Calculated properties

Task: estimate the MS1 result for a zinc atom occupying a gallium lattice site (site 2 of 4) in InGa2AsSb2 in P3m1 (substitution level 1/12) (remark: doubtful: it includes the strain energy of another functional's geometry).
Answer: substitution energy 0.34 eV